Crystal  Symmetry  Functional  Result
Pt₂Co₂Ir  P4/n, no. 85  DFT (LDA)  net magnetic moment 0.73 μB/atom
Al₂InP₂As  P3m1, no. 156  DFT-HSE06  mean electron effective mass 0.38 m_e